DFT (PBEsol) gives chalcopyrite MgSiN₂ (-1.2% equibiaxial strain in (001)) a frequency of the lowest Γ-point optical mode (negative values denote imaginary frequencies) of 304.1 cm^-1.
DFT (PBEsol) gives Heusler Ni₂MnIn a frequency of the lowest Γ-point optical mode (negative values denote imaginary frequencies) of 157.3 cm^-1.
DFT (PBE) gives BaSrTiSnO₆ (Pmmm) (P = 7.5 GPa) a frequency of the lowest Γ-point optical mode (negative values denote imaginary frequencies) of -194.8 cm^-1.
DFT (PBEsol) predicts that Li₂CuCl₃ (P3̄m1) has a frequency of the lowest Γ-point optical mode (negative values denote imaginary frequencies) of 48.22 cm^-1 and a ⟨ε∞⟩ of 3.882.